Relaxed structures from a DFT study of the etch step (*N)3Si(NH2) + HCl(g) → (*N)2SiCl(NH2) + *NH (HCl breaking the Si-N back bond) on β-Si3N4(10-10) with 4.5 NH2 and 4.5 NH per nm²

They can include metastable forms, forms that only their symmetry keeps from distorting, and reference structures, such as a clean host or a free molecule. Many lattices were held, and may come from another functional. Learned potentials proposed many of the starting structures, and made any amorphous part.

A slab (30 H, 54 N and 36 Si atoms), relaxed in r2SCAN+rVV10 with the first 48 atoms held:
120
Lattice="11.5584 0 0 -1.5723 11.451 0 0 0 25" pbc="T T F"
H 10.957 0.417 6
H 8.768 2.325 6
H 6.58 4.234 6
H 4.391 6.142 6
H 2.203 8.051 6
H 0.014 9.96 6
H 4.838 0.961 7.159
H 2.649 2.869 7.159
H 0.461 4.778 7.159
H 9.831 6.686 7.159
H 7.642 8.595 7.159
H 5.454 10.504 7.159
Si 10.872 0.317 7.477
Si 8.683 2.225 7.477
Si 6.495 4.134 7.477
Si 4.306 6.042 7.477
Si 2.118 7.951 7.477
Si -0.071 9.859 7.477
N 5.232 0.477 7.955
N 9.247 0.663 7.975
N 3.044 2.386 7.955
N 7.058 2.571 7.975
N 0.855 4.294 7.955
N 4.87 4.48 7.975
N 10.225 6.203 7.955
N 2.681 6.388 7.975
N 8.037 8.111 7.955
N 0.493 8.297 7.975
N 5.848 10.02 7.955
N 9.863 10.205 7.975
N 0.355 1.511 8.179
N 9.725 3.42 8.179
N 7.536 5.328 8.179
N 5.348 7.237 8.179
N 3.159 9.145 8.179
N 0.971 11.054 8.179
Si 1.998 1.187 8.629
Si -0.191 3.095 8.629
Si 9.18 5.003 8.629
Si 6.991 6.912 8.629
Si 4.803 8.82 8.629
Si 2.614 10.729 8.629
Si 6.138 1.516 8.997
Si 3.95 3.425 8.997
Si 1.761 5.333 8.997
Si -0.427 7.242 8.997
Si 8.943 9.15 8.997
Si 6.754 11.059 8.997
N 7.251 0.602 9.947
N 5.062 2.505 9.941
N 2.871 4.413 9.943
N 0.688 6.323 9.947
N 10.057 8.233 9.947
N 7.868 10.144 9.948
N 2.117 1.27 10.357
N -0.071 3.18 10.356
N 9.301 5.092 10.357
N 7.115 7 10.357
N 4.927 8.906 10.357
N 2.735 10.816 10.357
Si 3.222 0.338 11.309
Si 1.035 2.246 11.307
Si 10.413 4.164 11.305
Si 8.229 6.079 11.307
Si 6.041 7.983 11.307
Si 3.846 9.888 11.304
Si 7.367 0.714 11.676
Si 5.171 2.61 11.663
Si 2.981 4.524 11.667
Si 0.808 6.438 11.676
Si 10.178 8.36 11.679
Si 7.994 10.265 11.68
N 4.614 4.18 12.134
N 8.995 0.387 12.16
N 6.8 2.289 12.158
N 2.445 6.095 12.159
N 0.254 8.006 12.155
N 9.628 9.933 12.155
N 4.134 1.404 12.308
N 1.942 3.315 12.306
N -0.238 5.228 12.309
N 9.133 7.143 12.311
N 2.937 8.847 12.345
N 6.943 9.051 12.311
N 4.751 10.953 12.313
N 0.13 1.214 12.354
N 9.501 3.127 12.351
N 7.314 5.038 12.36
N 5.135 6.933 12.357
N 0.752 10.753 12.361
Si 10.072 1.558 12.847
Si 7.877 3.463 12.825
Si 5.672 5.358 12.808
Si 3.497 7.294 12.84
Si 1.304 9.197 12.841
Si -0.866 11.118 12.887
H 4.531 0.923 13.108
H 2.304 2.852 13.132
H 0.147 4.76 13.123
H 9.521 6.679 13.124
H 7.328 8.585 13.124
H 5.165 10.469 13.102
N 7.838 3.227 14.544
N 5.426 5.143 14.508
N 10.039 1.363 14.559
N 3.319 7.231 14.562
N 1.127 9.097 14.556
N -0.872 11.088 14.597
H 4.992 4.293 14.834
H 3.799 6.42 14.944
H 1.479 8.219 14.929
H 9.155 1.658 14.961
H 10.799 1.822 15.048
H 6.924 3.316 14.963
H 3.691 8.053 15.027
H -0.475 10.234 14.976
H 9.777 11.29 14.999
H 8.483 3.812 15.066
H 1.571 9.856 15.062
H 6.062 5.527 15.193

A slab (1 Cl, 31 H, 54 N and 36 Si atoms), relaxed in r2SCAN+rVV10 with the first 48 atoms held:
122
Lattice="11.5584 0 0 -1.5723 11.451 0 0 0 25" pbc="T T F"
H 10.957 0.417 6
H 8.768 2.325 6
H 6.58 4.234 6
H 4.391 6.142 6
H 2.203 8.051 6
H 0.014 9.96 6
H 4.838 0.961 7.159
H 2.649 2.869 7.159
H 0.461 4.778 7.159
H 9.831 6.686 7.159
H 7.642 8.595 7.159
H 5.454 10.504 7.159
Si 10.872 0.317 7.477
Si 8.683 2.225 7.477
Si 6.495 4.134 7.477
Si 4.306 6.042 7.477
Si 2.118 7.951 7.477
Si -0.071 9.859 7.477
N 5.232 0.477 7.955
N 9.247 0.663 7.975
N 3.044 2.386 7.955
N 7.058 2.571 7.975
N 0.855 4.294 7.955
N 4.87 4.48 7.975
N 10.225 6.203 7.955
N 2.681 6.388 7.975
N 8.037 8.111 7.955
N 0.493 8.297 7.975
N 5.848 10.02 7.955
N 9.863 10.205 7.975
N 0.355 1.511 8.179
N 9.725 3.42 8.179
N 7.536 5.328 8.179
N 5.348 7.237 8.179
N 3.159 9.145 8.179
N 0.971 11.054 8.179
Si 1.998 1.187 8.629
Si -0.191 3.095 8.629
Si 9.18 5.003 8.629
Si 6.991 6.912 8.629
Si 4.803 8.82 8.629
Si 2.614 10.729 8.629
Si 6.138 1.516 8.997
Si 3.95 3.425 8.997
Si 1.761 5.333 8.997
Si -0.427 7.242 8.997
Si 8.943 9.15 8.997
Si 6.754 11.059 8.997
N 7.259 0.596 9.947
N 5.064 2.497 9.941
N 2.87 4.41 9.941
N 0.689 6.329 9.947
N 10.062 8.24 9.951
N 7.875 10.142 9.951
N 2.104 1.276 10.348
N -0.078 3.195 10.352
N 9.29 5.095 10.362
N 7.105 7.004 10.362
N 4.918 8.913 10.361
N 2.731 10.825 10.35
Si 3.258 0.387 11.293
Si 1.065 2.299 11.294
Si 10.422 4.19 11.311
Si 8.224 6.089 11.322
Si 6.041 7.994 11.32
Si 3.86 9.916 11.309
Si 7.381 0.742 11.673
Si 5.188 2.634 11.666
Si 3.002 4.541 11.665
Si 0.827 6.455 11.673
Si 10.192 8.357 11.677
Si 7.991 10.28 11.676
N 9.023 0.412 12.149
N 6.834 2.323 12.138
N 4.643 4.216 12.105
N 2.47 6.127 12.138
N 0.276 8.034 12.155
N 9.639 9.945 12.171
N 0.149 1.256 12.343
N 4.158 1.43 12.289
N 1.956 3.35 12.294
N -0.221 5.254 12.304
N 9.157 7.151 12.294
N 6.967 9.065 12.278
N 0.77 10.792 12.34
N 4.775 10.981 12.286
N 9.528 3.161 12.389
N 7.329 5.072 12.414
N 5.152 6.972 12.415
N 2.956 8.891 12.384
Si -0.849 11.153 12.732
Si 10.083 1.585 12.837
Si 1.319 9.23 12.834
Si 7.89 3.485 12.858
Si 5.674 5.374 12.853
Si 3.501 7.316 12.857
H 0.116 4.818 13.154
H 9.406 6.782 13.202
H 4.446 11.1 13.234
H 3.846 1.516 13.261
H 2.124 3.024 13.252
H 6.904 8.949 13.279
N 5.406 5.048 14.516
N 10.088 1.323 14.557
N 7.847 3.191 14.563
N 3.227 7.221 14.564
N 1.084 9.196 14.56
N -0.865 11.108 14.554
H 4.758 4.327 14.806
H 1.358 0.42 14.887
H 9.166 1.503 14.95
H 1.387 8.302 14.944
H -0.468 10.206 14.874
H 9.746 11.339 14.895
H 10.742 1.939 15.038
H 6.926 3.313 14.967
H 3.471 6.319 14.955
H 1.627 9.918 15.033
H 8.503 3.747 15.102
H 3.703 7.932 15.109
Cl 2.701 1.979 15.2
H 5.855 5.515 15.287

A slab (30 H, 54 N and 36 Si atoms), relaxed in r2SCAN+rVV10 with the first 48 atoms held:
120
Lattice="11.5584 0 0 -1.5723 11.451 0 0 0 25" pbc="T T F"
H 10.957 0.417 6
H 8.768 2.325 6
H 6.58 4.234 6
H 4.391 6.142 6
H 2.203 8.051 6
H 0.014 9.96 6
H 4.838 0.961 7.159
H 2.649 2.869 7.159
H 0.461 4.778 7.159
H 9.831 6.686 7.159
H 7.642 8.595 7.159
H 5.454 10.504 7.159
Si 10.872 0.317 7.477
Si 8.683 2.225 7.477
Si 6.495 4.134 7.477
Si 4.306 6.042 7.477
Si 2.118 7.951 7.477
Si -0.071 9.859 7.477
N 5.232 0.477 7.955
N 9.247 0.663 7.975
N 3.044 2.386 7.955
N 7.058 2.571 7.975
N 0.855 4.294 7.955
N 4.87 4.48 7.975
N 10.225 6.203 7.955
N 2.681 6.388 7.975
N 8.037 8.111 7.955
N 0.493 8.297 7.975
N 5.848 10.02 7.955
N 9.863 10.205 7.975
N 0.355 1.511 8.179
N 9.725 3.42 8.179
N 7.536 5.328 8.179
N 5.348 7.237 8.179
N 3.159 9.145 8.179
N 0.971 11.054 8.179
Si 1.998 1.187 8.629
Si -0.191 3.095 8.629
Si 9.18 5.003 8.629
Si 6.991 6.912 8.629
Si 4.803 8.82 8.629
Si 2.614 10.729 8.629
Si 6.138 1.516 8.997
Si 3.95 3.425 8.997
Si 1.761 5.333 8.997
Si -0.427 7.242 8.997
Si 8.943 9.15 8.997
Si 6.754 11.059 8.997
N 7.251 0.602 9.947
N 5.062 2.505 9.942
N 2.872 4.413 9.941
N 0.689 6.325 9.947
N 10.059 8.234 9.948
N 7.868 10.143 9.947
N 2.117 1.269 10.357
N -0.068 3.181 10.355
N 9.301 5.093 10.357
N 7.114 7.001 10.357
N 4.926 8.906 10.358
N 2.734 10.813 10.358
Si 3.224 0.339 11.309
Si 1.034 2.245 11.307
Si 10.413 4.163 11.303
Si 8.227 6.078 11.308
Si 6.042 7.985 11.308
Si 3.849 9.891 11.306
Si 7.368 0.721 11.675
Si 5.178 2.613 11.666
Si 2.981 4.519 11.664
Si 0.805 6.439 11.675
Si 10.18 8.361 11.679
Si 7.994 10.265 11.679
N 4.613 4.183 12.134
N 8.995 0.386 12.154
N 6.808 2.297 12.159
N 2.442 6.09 12.157
N 0.259 8.008 12.158
N 9.629 9.933 12.154
N 4.135 1.409 12.306
N 9.504 3.123 12.344
N 1.942 3.313 12.31
N -0.238 5.226 12.308
N 9.134 7.144 12.308
N 6.944 9.051 12.312
N 4.752 10.958 12.309
N 0.129 1.215 12.358
N 7.31 5.041 12.358
N 5.134 6.938 12.361
N 2.944 8.847 12.355
N 0.752 10.756 12.361
Si 10.068 1.556 12.842
Si 7.886 3.47 12.84
Si 5.672 5.359 12.809
Si 3.493 7.287 12.827
Si 1.307 9.202 12.847
Si -0.867 11.118 12.888
H 4.51 0.947 13.126
H 2.334 2.827 13.11
H 0.147 4.756 13.119
H 9.503 6.691 13.136
H 7.339 8.582 13.12
H 5.149 10.491 13.117
N 5.508 5.071 14.508
N 3.28 7.202 14.548
N 10.012 1.353 14.553
N 7.865 3.275 14.56
N 1.128 9.121 14.562
N -0.883 11.09 14.598
H 4.723 4.533 14.842
H 9.109 1.602 14.947
H 1.517 8.263 14.943
H 7.001 3.633 14.956
H 8.638 3.745 15.021
H 3.517 6.309 14.956
H -0.505 10.231 14.985
H 9.766 11.311 14.989
H 10.741 1.84 15.061
H 3.777 7.921 15.064
H 1.543 9.906 15.054
H 5.834 5.731 15.199

A slab (1 Cl, 31 H, 54 N and 36 Si atoms), relaxed in r2SCAN+rVV10 with the first 48 atoms held:
122
Lattice="11.5584 0 0 -1.5723 11.451 0 0 0 25" pbc="T T F"
H 10.957 0.417 6
H 8.768 2.325 6
H 6.58 4.234 6
H 4.391 6.142 6
H 2.203 8.051 6
H 0.014 9.96 6
H 4.838 0.961 7.159
H 2.649 2.869 7.159
H 0.461 4.778 7.159
H 9.831 6.686 7.159
H 7.642 8.595 7.159
H 5.454 10.504 7.159
Si 10.872 0.317 7.477
Si 8.683 2.225 7.477
Si 6.495 4.134 7.477
Si 4.306 6.042 7.477
Si 2.118 7.951 7.477
Si -0.071 9.859 7.477
N 5.232 0.477 7.955
N 9.247 0.663 7.975
N 3.044 2.386 7.955
N 7.058 2.571 7.975
N 0.855 4.294 7.955
N 4.87 4.48 7.975
N 10.225 6.203 7.955
N 2.681 6.388 7.975
N 8.037 8.111 7.955
N 0.493 8.297 7.975
N 5.848 10.02 7.955
N 9.863 10.205 7.975
N 0.355 1.511 8.179
N 9.725 3.42 8.179
N 7.536 5.328 8.179
N 5.348 7.237 8.179
N 3.159 9.145 8.179
N 0.971 11.054 8.179
Si 1.998 1.187 8.629
Si -0.191 3.095 8.629
Si 9.18 5.003 8.629
Si 6.991 6.912 8.629
Si 4.803 8.82 8.629
Si 2.614 10.729 8.629
Si 6.138 1.516 8.997
Si 3.95 3.425 8.997
Si 1.761 5.333 8.997
Si -0.427 7.242 8.997
Si 8.943 9.15 8.997
Si 6.754 11.059 8.997
N 7.252 0.601 9.944
N 5.063 2.506 9.942
N 2.875 4.408 9.94
N 0.687 6.322 9.937
N 10.055 8.236 9.947
N 7.875 10.147 9.948
N 2.128 1.289 10.361
N -0.083 3.176 10.351
N 9.285 5.08 10.354
N 7.111 6.997 10.363
N 4.93 8.908 10.361
N 2.742 10.818 10.362
Si 3.269 0.39 11.307
Si 1.062 2.29 11.308
Si 10.421 4.175 11.309
Si 8.239 6.08 11.316
Si 6.053 7.994 11.319
Si 3.881 9.917 11.312
Si 7.387 0.752 11.669
Si 5.21 2.669 11.663
Si 3.013 4.561 11.661
Si 0.813 6.439 11.66
Si 10.179 8.364 11.668
Si 8 10.287 11.674
N 9.025 0.416 12.137
N 6.842 2.334 12.134
N 4.658 4.25 12.114
N 2.463 6.143 12.107
N 0.274 8.041 12.107
N 9.646 9.952 12.162
N 4.184 1.448 12.279
N 1.972 3.36 12.281
N -0.231 5.25 12.267
N 9.144 7.163 12.304
N 6.964 9.074 12.304
N 4.787 10.982 12.303
N 0.17 1.252 12.381
N 9.538 3.148 12.391
N 7.353 5.063 12.405
N 5.163 6.98 12.415
N 2.984 8.878 12.395
N 0.8 10.794 12.387
Si 1.343 9.204 12.737
Si -0.846 11.135 12.832
Si 10.092 1.574 12.857
Si 7.911 3.482 12.87
Si 5.719 5.39 12.865
Si 3.518 7.278 12.857
H 5.14 10.545 13.146
H 4.338 1.168 13.237
H 9.414 6.798 13.213
H 7.297 8.644 13.159
H 1.709 3.434 13.256
H -0.272 5.204 13.287
N 3.328 7.01 14.533
N 1.11 8.994 14.543
N 10.04 1.277 14.559
N 7.864 3.204 14.572
N 5.64 5.089 14.565
N -0.833 10.92 14.569
H 0.81 8.007 14.801
H 0.311 9.642 14.805
H 9.114 1.478 14.93
H 4.719 5.275 14.949
H 2.469 6.604 14.907
H 9.782 10.981 14.949
H 1.262 0.218 15.021
H 6.957 3.432 14.97
H 10.697 1.84 15.091
H 8.578 3.705 15.092
H 6.323 5.596 15.118
H 1.939 9.211 15.089
H 3.904 7.449 15.235
Cl 0.211 6.152 15.306

A slab (30 H, 54 N and 36 Si atoms), relaxed in r2SCAN+rVV10 with the first 48 atoms held:
120
Lattice="11.5584 0 0 -1.5723 11.451 0 0 0 25" pbc="T T F"
H 10.957 0.417 6
H 8.768 2.325 6
H 6.58 4.234 6
H 4.391 6.142 6
H 2.203 8.051 6
H 0.014 9.96 6
H 4.838 0.961 7.159
H 2.649 2.869 7.159
H 0.461 4.778 7.159
H 9.831 6.686 7.159
H 7.642 8.595 7.159
H 5.454 10.504 7.159
Si 10.872 0.317 7.477
Si 8.683 2.225 7.477
Si 6.495 4.134 7.477
Si 4.306 6.042 7.477
Si 2.118 7.951 7.477
Si -0.071 9.859 7.477
N 5.232 0.477 7.955
N 9.247 0.663 7.975
N 3.044 2.386 7.955
N 7.058 2.571 7.975
N 0.855 4.294 7.955
N 4.87 4.48 7.975
N 10.225 6.203 7.955
N 2.681 6.388 7.975
N 8.037 8.111 7.955
N 0.493 8.297 7.975
N 5.848 10.02 7.955
N 9.863 10.205 7.975
N 0.355 1.511 8.179
N 9.725 3.42 8.179
N 7.536 5.328 8.179
N 5.348 7.237 8.179
N 3.159 9.145 8.179
N 0.971 11.054 8.179
Si 1.998 1.187 8.629
Si -0.191 3.095 8.629
Si 9.18 5.003 8.629
Si 6.991 6.912 8.629
Si 4.803 8.82 8.629
Si 2.614 10.729 8.629
Si 6.138 1.516 8.997
Si 3.95 3.425 8.997
Si 1.761 5.333 8.997
Si -0.427 7.242 8.997
Si 8.943 9.15 8.997
Si 6.754 11.059 8.997
N 7.25 0.6 9.945
N 5.062 2.508 9.944
N 2.873 4.417 9.945
N 0.685 6.326 9.945
N 10.056 8.234 9.945
N 7.867 10.142 9.945
N 2.125 1.268 10.358
N -0.063 3.177 10.358
N 9.307 5.085 10.358
N 7.119 6.994 10.357
N 4.931 8.903 10.357
N 2.742 10.811 10.357
Si 3.237 0.342 11.307
Si 1.048 2.25 11.308
Si 10.418 4.158 11.308
Si 8.23 6.067 11.308
Si 6.042 7.975 11.308
Si 3.854 9.884 11.308
Si 7.366 0.721 11.672
Si 5.177 2.629 11.672
Si 2.988 4.537 11.672
Si 0.8 6.446 11.673
Si 10.171 8.354 11.673
Si 7.981 10.262 11.672
N 8.998 0.385 12.149
N 6.809 2.294 12.147
N 4.621 4.202 12.148
N 2.432 6.11 12.149
N 9.613 9.927 12.15
N 0.244 8.019 12.154
N 4.139 1.413 12.31
N 1.95 3.321 12.31
N -0.238 5.229 12.31
N 9.132 7.138 12.31
N 6.942 9.047 12.31
N 4.754 10.957 12.31
N 0.152 1.205 12.362
N 9.522 3.114 12.363
N 7.334 5.023 12.363
N 5.146 6.931 12.361
N 2.958 8.839 12.36
N 0.768 10.748 12.36
Si 10.083 1.541 12.843
Si 7.894 3.449 12.842
Si 5.706 5.358 12.842
Si 3.518 7.266 12.841
Si 1.331 9.176 12.843
Si -0.859 11.083 12.841
H 4.541 0.94 13.111
H 2.352 2.849 13.112
H 0.161 4.757 13.114
H 9.527 6.668 13.116
H 7.335 8.579 13.118
H 5.15 10.489 13.118
N 10.035 1.289 14.553
N 7.843 3.195 14.553
N 5.656 5.109 14.553
N 3.468 7.017 14.552
N 1.292 8.936 14.555
N -0.906 10.833 14.552
H 9.126 1.537 14.938
H 6.933 3.44 14.936
H 4.747 5.358 14.938
H 2.559 7.27 14.934
H 0.386 9.185 14.946
H 9.742 11.077 14.935
H 10.744 1.802 15.066
H 8.549 3.71 15.068
H 6.367 5.62 15.066
H 4.177 7.532 15.064
H 2.007 9.452 15.058
H -0.199 11.351 15.064
